{"formula": "divanadium pentoxide", "sg": "C2/m, #12", "case": "Si-for-vanadium substitution, Δμ from equilibrium with the host's decomposition products", "xc": "r2SCAN+rVV10 with HSE06 band edges", "formation energy in the +2 charge state with the Fermi level at the valence band maximum [eV]": 0.08, "formation energy in the 0 charge state with the Fermi level at the valence band maximum [eV]": 2.84, "formation energy in the -1 charge state with the Fermi level at the valence band maximum [eV]": 4.66}
{"formula": "Hf3O3N2", "sg": "Cmcm, #63", "case": "C-for-O substitution, Wyckoff 4c, x = 0, y = 0.75, z = 0.25, in the chemical potential limit that most favors the defect", "xc": "r2SCAN with HSE06 band edges", "remark": "further charges may be stable", "formation energy in the -2 charge state with the Fermi level at the valence band maximum [eV]": 7.28}
{"formula": "LuBiO3", "sg": "Pnma, #62", "case": "Bi antisite on the Lu site, optimal growth conditions for forming the defect", "xc": "r2SCAN with HSE06 band edges", "remark": "further charges may be stable", "formation energy in the +1 charge state with the Fermi level at the valence band maximum [eV]": -0.28, "formation energy in the 0 charge state with the Fermi level at the valence band maximum [eV]": 0.42}
{"formula": "wolframite-type ScNbO4", "sg": "P2/c", "case": "interstitial O, in the growth that favours it most", "xc": "r2SCAN with HSE06 band edges", "formation energy in the +2 charge state with the Fermi level at the valence band maximum [eV]": 0.54}
{"formula": "valentinite (antimony sesquioxide)", "case": "Sn-for-Sb substitution, optimal growth conditions for forming the defect", "xc": "r2SCAN with HSE06 band edges", "formation energy in the +1 charge state with the Fermi level at the valence band maximum [eV]": 0.75}
{"formula": "Ca2SnO4", "sg": "Pbam", "case": "Cl on O's site, site 4g at 0.23 0.05 0, in the growth that favours it most", "xc": "r2SCAN with HSE06 band edges", "formation energy in the +1 charge state with the Fermi level at the valence band maximum [eV]": -1.38}
{"formula": "Mg3HgO4", "sg": "Cmmm, #65", "case": "Ni-for-Mg substitution, Wyckoff position 2a at (0, 0, 0), chemical potentials set by the host's decomposition phases", "xc": "r2SCAN with HSE06 band edges", "formation energy in the +1 charge state with the Fermi level at the valence band maximum [eV]": -1.14, "formation energy in the 0 charge state with the Fermi level at the valence band maximum [eV]": 0.20}
{"formula": "KErO2", "sg": "R-3m, #166", "case": "Cl-for-O substitution, optimal growth conditions for forming the defect", "xc": "r2SCAN with HSE06 band edges", "remark": "further charges may be stable", "formation energy in the +1 charge state with the Fermi level at the valence band maximum [eV]": -1.24}
{"formula": "double perovskite Ba2ScSbO6", "case": "Sb antisite on the Sc site, optimal growth conditions for forming the defect", "xc": "r2SCAN with HSE06 band edges", "remark": "further charges may be stable", "formation energy in the 0 charge state with the Fermi level at the valence band maximum [eV]": 0.97}
{"formula": "BaAgP3O9", "sg": "P212121", "case": "La on Ba's site, in the growth that favours it most", "xc": "r2SCAN with HSE06 band edges", "remark": "further charges may be stable", "formation energy in the +1 charge state with the Fermi level at the valence band maximum [eV]": -0.69}
{"formula": "silver pyrotungstate", "sg": "P-1, #2", "case": "Nb-for-W substitution, 2i, frac. coords. 0.23 0.79 0.05, atomic μ fixed by the host's decomposition phases", "xc": "r2SCAN with HSE06 band edges", "remark": "further charges may be stable", "formation energy in the +1 charge state with the Fermi level at the valence band maximum [eV]": 1.92, "formation energy in the 0 charge state with the Fermi level at the valence band maximum [eV]": 1.20, "formation energy in the -1 charge state with the Fermi level at the valence band maximum [eV]": 1.78}
{"formula": "anosovite-type tritantalum pentanitride", "case": "Si-for-Ta substitution, at (0, 0.13, 0.56), Wyckoff 8f, μ_i from equilibrium with the crystal's decomposition phases", "xc": "r2SCAN with HSE06 band edges", "remark": "further charges may be stable", "formation energy in the +3 charge state with the Fermi level at the valence band maximum [eV]": 0.00, "formation energy in the +2 charge state with the Fermi level at the valence band maximum [eV]": 1.08}
{"formula": "CdGaAsS", "sg": "R3m, #160", "case": "Gd-for-Cd substitution, optimal growth conditions for forming the defect", "xc": "r2SCAN with HSE06 band edges", "remark": "further charges may be stable", "formation energy in the +1 charge state with the Fermi level at the valence band maximum [eV]": 0.69, "formation energy in the 0 charge state with the Fermi level at the valence band maximum [eV]": 2.07}
{"formula": "BeTe", "sg": "F-43m", "case": "Mn on Be's site, in the growth that favours it most", "xc": "r2SCAN with HSE06 band edges", "formation energy in the +1 charge state with the Fermi level at the valence band maximum [eV]": 0.68, "formation energy in the 0 charge state with the Fermi level at the valence band maximum [eV]": 0.60}
{"formula": "2H-MoS2", "sg": "P63/mmc", "case": "Nb on Mo's site, in the growth that favours it most", "xc": "r2SCAN+rVV10 with HSE06 band edges", "formation energy in the 0 charge state with the Fermi level at the valence band maximum [eV]": 0.15, "formation energy in the -1 charge state with the Fermi level at the valence band maximum [eV]": 0.24}
{"formula": "TiSnO3", "sg": "P21/m", "case": "interstitial Ti, in the growth that favours it most", "xc": "r2SCAN+rVV10 with HSE06 band edges", "remark": "further charges may be stable", "formation energy in the +4 charge state with the Fermi level at the valence band maximum [eV]": -2.26, "formation energy in the +3 charge state with the Fermi level at the valence band maximum [eV]": -0.99, "formation energy in the +2 charge state with the Fermi level at the valence band maximum [eV]": 0.74}